BaCa7Br8F8 (P4mm)
functional: vdW-DF3-opt2
ΔHf: -3.14 eV/atom

Hf7Al6 (R-3m)
functional: r2SCAN
ΔHf: -0.41 eV/atom

Ca2PtIn (Fm-3m)
functional: r2SCAN
ΔHf: -0.65 eV/atom

CsCl-type LaAg (Pm-3m)
functional: r2SCAN
ΔHf: -0.26 eV/atom

Ba2Ag3Ge5 (Ibam)
functional: r2SCAN
ΔHf: -0.33 eV/atom

KAs4O6Br (P6/mmm, No. 191)
functional: r2SCAN+rVV10
ΔHf: -1.44 eV/atom

ScZrN2 (P4/mmm, No. 123)
functional: PBEsol
ΔHf: -2.05 eV/atom

NaAg3Te4 (Pnma, No. 62)
functional: r2SCAN+rVV10
ΔHf: -0.24 eV/atom

corundum-type Mg4Ta2O9
functional: r2SCAN
ΔHf: -3.11 eV/atom

CdSnS2 (R-3m, No. 166)
functional: r2SCAN
ΔHf: -0.55 eV/atom

Lu2BiZrO4 (P4/mmm, No. 123)
functional: r2SCAN
ΔHf: -3.15 eV/atom

MgCdSnSe4 (Pnma, No. 62)
functional: r2SCAN
ΔHf: -0.80 eV/atom

FeInN2 (Pna21, No. 33)
functional: r2SCAN
ΔHf: -0.07 eV/atom

Li2Al2Si (Fdd2)
functional: r2SCAN
ΔHf: -0.04 eV/atom

SrNF (P-3m1, No. 164)
functional: rev-vdW-DF2
ΔHf: -2.24 eV/atom

wurtzite MnO (P63mc)
functional: r2SCAN+U
ΔHf: -1.97 eV/atom
measured: MnO (manganosite, Fm-3m): formation enthalpy -92 kcal/mol (298 K)

MgPd3In (I4mm, No. 107)
functional: PBEsol
ΔHf: -0.55 eV/atom

LaBiNb2O8 (C2)
functional: r2SCAN
ΔHf: -2.85 eV/atom

MgAuGa (F-43m, No. 216)
functional: r2SCAN
ΔHf: -0.43 eV/atom

Ti2SiN (P63/mmc, No. 194)
functional: r2SCAN
ΔHf: -1.29 eV/atom

Nb2CP MAX phase
functional: r2SCAN
ΔHf: -0.89 eV/atom

Ti3Be2B4C2 (P-3m1, No. 164)
functional: r2SCAN
ΔHf: -0.82 eV/atom

Nb3GaB4 (P-6m2, No. 187)
functional: r2SCAN
ΔHf: -0.73 eV/atom

Y2MgGa2 (P4/mbm, No. 127)
functional: r2SCAN
ΔHf: -0.64 eV/atom

Pb3Zn17S17 (P3m1, No. 156)
functional: PBEsol
ΔHf: -0.73 eV/atom

Zn4N2BrCl (P21, No. 4)
functional: r2SCAN
ΔHf: -0.58 eV/atom

KPd3B (P6/mmm, No. 191)
functional: r2SCAN
ΔHf: -0.23 eV/atom

Ac2Hg2TlGa5 (P-4m2, No. 115)
functional: r2SCAN
ΔHf: -0.46 eV/atom

strontium zinc tantalate (P4/mmm, No. 123)
functional: r2SCAN
ΔHf: -3.03 eV/atom

lithium zinc arsenide (Pnma, No. 62)
functional: HSE06+D3
ΔHf: -0.59 eV/atom

Cs2SBr4 (P4/mmm)
functional: r2SCAN+rVV10
ΔHf: -1.14 eV/atom

SbB4As3O16 (P-4, No. 81)
functional: r2SCAN+rVV10
ΔHf: -1.84 eV/atom